Task: estimate the an independent-particle absorption spectrum (r2SCAN, shifted to HSE06's gap) result for HfZrO2Se2 (space group R3).
Answer: 589 nm birefringence 0.002, 589 nm refractive index 2.89 and calculated energy of the absorption threshold above the fundamental gap 0.49 eV

Task: estimate the an independent-particle absorption spectrum (r2SCAN+rVV10, shifted to HSE06's gap) result for monoclinic Si6ICl2 (space group #12).
Answer: 589 nm birefringence 0.209, 589 nm refractive index 2.92 and calculated energy of the absorption threshold above the fundamental gap 0.79 eV

Task: estimate the an independent-particle absorption spectrum (r2SCAN+rVV10, shifted to HSE06's gap) result for tetragonal Sr3LaSbTe3 (space group #123).
Answer: 589 nm birefringence 0.096, 589 nm refractive index 3.07 and calculated energy of the absorption threshold above the fundamental gap 0.01 eV

Task: estimate the an independent-particle absorption spectrum (r2SCAN+rVV10, shifted to HSE06's gap) result for orthorhombic Rb2Hg3S4 (space group #72).
Answer: 589 nm birefringence 0.158, 589 nm refractive index 2.42 and calculated energy of the absorption threshold above the fundamental gap 0.25 eV

Q: What does an independent-particle absorption spectrum (r2SCAN, shifted to HSE06's gap) give for cubic SrTiO3 (space group Pm-3m)?
A: The 589 nm birefringence is 0.000, the 589 nm refractive index is 2.32 and the calculated energy of the absorption threshold above the fundamental gap is 0.39 eV.
In experiments on it, the refractive index is 2.41 (visible light). In experiments on SrTiO3 (phase not stated), the size of the birefringence is 0.0024 (single crystal, fully 18O-substituted, approximate low-temperature maximum, under 1.40 kV/cm along [110], rotating analyzer).

Task: estimate the an independent-particle absorption spectrum (r2SCAN, shifted to HSE06's gap) result for orthorhombic Ca3MgTiN4 (space group #52).
Answer: 589 nm birefringence 0.095, 589 nm refractive index 2.40 and calculated energy of the absorption threshold above the fundamental gap 0.23 eV

Q: What does an independent-particle absorption spectrum (r2SCAN, shifted to HSE06's gap) give for HgCdTi2O6 (space group Pmn21)?
A: The 589 nm birefringence is 0.003, the 589 nm refractive index is 2.57 and the calculated energy of the absorption threshold above the fundamental gap is 0.56 eV.

Q: What does an independent-particle absorption spectrum (r2SCAN+rVV10, shifted to HSE06's gap) give for triclinic Hg2TaOF4 (space group #2)?
A: The 589 nm birefringence is 2.270, the 589 nm refractive index is 2.92 and the calculated energy of the absorption threshold above the fundamental gap is 0.69 eV.